We ran HSE06 (partly with r²SCAN force constants) + T-matrix and Boltzmann transport on Li at an interstitial site (Li_i) in wurtzite AlN (defects of charge +1 at 1×10²⁰ cm⁻³, no scattering by free electrons or holes, mean over crystal directions) (remark: the same calculation in r2SCAN missed its lab check on dopants that give free carriers; the defect's scattering is probably a little low) and found that its lattice thermal conductivity at 300 K with a boundary scattering length of 20 nm is 30.4 W/(m K), its lattice thermal conductivity at 300 K with a boundary scattering length of 100 nm is 71.4 W/(m K) and its lattice thermal conductivity at 300 K with a boundary scattering length of 1000 nm is 147 W/(m K).
When the etch step (*Si)SiF3 + HCl(g) → *SiH + SiClF3(g) (HCl breaking the last Si-Si back bond; once the site has reacted with 2 F2) on fluorine-passivated Si(100)-2×1 surface with one fluorine atom on each dimer atom (lateral cell size: 1.18 nm²) is calculated with HSE06-D3(BJ)//r²SCAN+rVV10 (remark: not checked against measurements; may include the relief of strain in an etched pit), the energy of the separated products relative to the separated reactants is -0.93 eV, the final-state energy relative to the separated reactants (products still adsorbed) is -1.34 eV and the energy required to desorb the volatile reaction product is 0.41 eV.
We ran CCSD(T)//ωB97X-D3(BJ) on gas-phase formation of the bare Ru⁺ ion via e⁻ + Ru(OH) → Ru⁺ + OH + 2e⁻ (remark: not checked against measurements; an atom's spin-orbit lowering may be too small) and found that its thermochemical reaction threshold ΔE(0 K) is 10.47 eV.
When perovskite BaTiO3 with 1 Y for Ti and 1 Nb for Ti in 8 formula units (lowest arrangement found, stress-free, space group Cm, pseudocubic axes a ≤ b ≤ c, single domain at 0 K and fixed strain) is calculated with LDA (remark: the same calculation in r2SCAN+rVV10 missed its lab check; the cell is polar, so this may be a frozen ferroelectric's response), the average static permittivity ⟨εs⟩ is 55.1, the total (electronic + ionic) dielectric constant along a is 67.8, the static εr along b is 67.8 and the εc(0) is 29.7.
When the reaction N-H* + Hf(OtBu)4 → N-Hf(OtBu)3* + tBuOH (Hf(OtBu)4 = tetrakis(tert-butoxo)hafnium) at a full inhibitor layer of butanal (bound by butanal → C4H8O*; 0.9 per nm²) on amorphous Si3N4 with 4.3 NH2 and 4.3 NH per 100 Å² of surface (1.16 nm² periodic slab model) is calculated with optB88-vdW//r²SCAN+rVV10 (remark: not checked against measurements; an unconfirmed saddle; its edge-sharing tetrahedra may be unusually reactive; one patch of a glass that a learned potential made; the slab has a lower form), the ΔE‡ relative to the separated reactants is -1.10 eV and the change in transition-state energy due to the inhibitor (inhibited − uninhibited, most favorable site on each) is 0.01 eV.
We ran r²SCAN+rVV10 on the reaction Si-O + NH3 → Si-NH2 + H-O of one molecule with one Si-O bond in amorphous phosphosilicate with a 1:8 phosphorus-to-silicon atom ratio (represented by Si32P4O74) (one typical bond, r = 1.62 Å, θ(Si–O–Si) = 131°, nearest neighbors of attacked Si: 4 O, of leaving O: 2 Si) (remark: barely checked against measurements; the glass is a bond-switching model; probably about 0.2 eV too low, to judge by coupled cluster on molecules) and found that its transition state energy ETS (referenced to the free gas and pristine glass) is 1.59 eV and its energy barrier relative to the most stable pre-reaction complex at the bond is 1.88 eV.
When adsorbed CHNH2 on Si-terminated tetragonal WSi2(112) is calculated with optB88-vdW//rev-vdW-DF2 (remark: the same calculation in rev-vdW-DF2 missed its lab check; the surface itself rearranges), the energy of formation from CH4(g), NH3(g) and H2(g) is 1.11 eV.
When the transition state for gas-phase addition of BH3 to WOCl4 to form WH(BH2O)Cl4 (step 1 of 2 on the singlet surface) is calculated with ωB97X-D3(BJ), the absolute frequency of the imaginary mode is 145 cm-1 and the sum of Hirshfeld charges on the atoms of the first reactant is 0.21 e.
When O2* → 2 O* on N/Ti-terminated TiN(100) is calculated with optB88-vdW//rev-vdW-DF2 (remark: not checked against measurements), the reaction energy relative to isolated adsorbed species, without coadsorbate interactions is -3.22 eV.
When an O vacancy in amorphous In-Zn oxide (In:Zn = 1:5) (150-atom sample no. 6) is calculated with HSE06 (relaxed in HSE06) (remark: a learned potential made the glass; not checked against measurements; the RPA puts such levels lower in energy; corrected for the glass's own relaxation), the trap depth below EC of the (+2/0) level, with the energetically preferred site taken for each charge is -0.24 eV.
When the reaction Ti(N(CH3)2)3(Cp)* → Ti(N(CH3)2)2(Cp)* + N(CH3)2* on Al-terminated γ-TiAl(110) is calculated with rev-vdW-DF2, the Ti–N distance in the transition state, breaking bond is 2.91 Å, the abs(ν_imag) at the TS, rigid slab is 42 cm-1, the net charge on the adsorbate at the saddle point (Bader partitioning) is -0.84 e and the E_ZPE(TS) − E_ZPE(IS) is 0.03 eV.
We ran B2GP-PLYP-D3(BJ)//ωB97X-D3(BJ) on gaseous ZrCp(NMe2)3 (name: (cyclopentadienyl)tris(dimethylamido)zirconium) (remark: not checked against measurements; the ion is at best metastable) and found that its AEA is -0.33 eV and its anion VDE is 0.24 eV.
We ran dielectric-dependent range-separated hybrid r²SCAN on free-standing 2H-WS2 monolayer with Mo at the S site and found that its ground-state charge for electron chemical potential at midgap is 0.00 e, its largest stable q (signed) is 1 e and its minimum stable charge state is -1 e.
We ran r²SCAN on an O atom (bonded to 4 Zn; 3.85 Å from the defect) at an O vacancy (charge +2; the missing O was bonded to 2 In and 2 Zn; nearest metals In at 2.1 Å, Zn at 2.6 Å, Zn at 2.6 Å, In at 2.7 Å and Zn at 3.2 Å) in a-In-Zn-O (cation ratio In:Zn = 1:3) (remark: such values missed their lab check; a learned potential made the glass; includes a lasting rearrangement of the glass) and found that its ¹⁷O quadrupolar coupling constant C_Q is 1.84 MHz and its electric-field-gradient (EFG) asymmetry η is 0.79.
When [RhCl(CO)2]2 + O2 + NH3 thermal ALD of Rh on an Rh(111) substrate, reactants dosed in the order listed (doses: 10 Pa for 2 s then 100 Pa for 10 s then 100 Pa for 10 s, with 5 s purges) is calculated with a mean-field microkinetic model on optB88-vdW//rev-vdW-DF2 (worse than guessing on published processes) (remark: this model missed its lab check; depends on steps whose barriers are unknown; the model has no sink for the precursor's carbon, so any that stays limits growth; no sign that the precursor is stable), the upper temperature limit of the ALD window (scanned from 50 to 400 °C) is 275 °C.
We ran HSE06 on r²SCAN geometries on interstitial C at the Si core of the basal 30° Shockley partial in SiC in P63mc (4H polytype, Burgers vector 1/3⟨1-100⟩, line along ⟨11-20⟩, glide plane (0001), core structure: glide set, with its core atoms paired along the line, one defect per 12.3 Å of line) (remark: not checked against measurements) and found that its charge transition level ε(+1/0) in the bulk, relative to the VBM is 1.52 eV, its charge transition level ε(0/-1) in the bulk, relative to the VBM is 2.58 eV and its charge transition level ε(-1/-2) in the bulk, relative to the VBM is 2.69 eV.
We ran ωB97M-V//ωB97X-D3(BJ) on gaseous CF3CF2CFOCFCF2 (remark: not checked against measurements) and found that its adiabatic ionisation potential (AIP) is 8.04 eV.
When thermal ALD of NiSi2 on Si-terminated NiSi2(111) from Ni(tmeda)Cl2, then SiH3Cl (doses: 10 Pa for 2 s then 100 Pa for 10 s, with 5 s purges, tmeda: tetramethylethylenediamine) is calculated with a mean-field microkinetic model on RPBE//rev-vdW-DF2 (worse than guessing on published processes) (remark: this model missed its lab check; growth from the precursor alone may be false; the model has no sink for the precursor's carbon, so any that stays limits growth; some by-products' volatility is assumed; the precursor may be bound too weakly, as this method favours another spin; saturation is unsure, as dense layers rebuild the surface; no growth of NiSi2; that may be false, as this functional puts deposition too far uphill; not yet steady), the net GPC (Ni, 200 °C) is -0.015 atoms/nm², the net GPC (Si, 200 °C) is -0.017 atoms/nm², the net GPC (Ni, 300 °C) is 0.00 atoms/nm², the net GPC (Si, 300 °C) is 0.00 atoms/nm², the net GPC (Ni, 400 °C) is 0.072 atoms/nm² and the net GPC (Si, 400 °C) is 0.021 atoms/nm².
When the reaction O-H* + TiCl4 → O-TiCl3* + HCl at a full inhibitor layer of bis(dimethylamino)dimethylsilane (bound by SiMe2(NMe2)2 + H* → SiC4H12N* + C2H7N; 2.0 per nm²) on a-TiO2 slab with 4.1 surface OH per nm² (1.46 nm² periodic slab model) is calculated with optB88-vdW//r²SCAN+rVV10 (remark: not checked against measurements; from a constrained structure, not a true saddle; one patch of a glass that a learned potential made; the products lie above the transition state), the ΔE‡ relative to the separated reactants is -0.37 eV and the change in transition-state energy due to the inhibitor (inhibited − uninhibited, most favorable site on each) is 0.62 eV.
We ran LAK on r²SCAN geometries on an O atom (bonded to 3 In and 1 Zn at 2.15 to 2.22 Å) in a-In-Zn-O (cation ratio In:Zn = 1:1) (melt-quench model no. 4, without defects) (remark: such values missed their lab check; a learned potential made the glass) and found that its ¹⁷O quadrupolar coupling constant C_Q is 1.55 MHz.
When the c-C5H6 adsorbate on the (321) facet of Mo is calculated with rev-vdW-DF2 (remark: this method missed its lab check), the ΔE_ads (negative for stable adsorption) is -2.61 eV and the formation energy relative to CH4(g) and H2(g) is 3.39 eV.
When gaseous Al(OEt)3 (name: triethoxoaluminium) is calculated with ωB97X-D3(BJ), the Al Hirshfeld charge is 0.68 e and the Hirshfeld charge on each ethoxo ligand is -0.23 e.
We ran HSE06 on Ru on Hf's site in HfSiO4 in I41/amd and found that its r_min(Ru–O), charge state q = -1 is 2.17 Å, its Ru dopant offset from the lattice site at q = -1 is 0.00 Å, its r_min(Ru–O), charge state q = -2 is 2.23 Å, its Ru dopant offset from the lattice site at q = -2 is 0.00 Å, its r_min(Ru–O), charge state q = -4 is 2.09 Å and its Ru dopant offset from the lattice site at q = -4 is 0.74 Å.
When an O atom (of a hydroxyl; neighbours Zn at 2.05 Å (which has 4 O), Ga at 2.06 Å (5 O), In at 2.59 Å (6 O); H at 0.976 Å; 0.98 Å from the defect) at interstitial H (charge +1; as a hydroxyl; nearest metals Ga at 2.4 Å, Zn at 2.5 Å, Zn at 2.6 Å, In at 2.9 Å and Zn at 2.9 Å) in a-InGaZnO4 obtained at a quenching rate of 270 K ps⁻¹ is calculated with LAK on r²SCAN geometries (remark: such values missed their lab check; a learned potential made the glass; includes a lasting rearrangement of the glass), the ¹⁷O quadrupolar coupling constant C_Q is -5.41 MHz and the electric-field-gradient (EFG) asymmetry η is 0.58.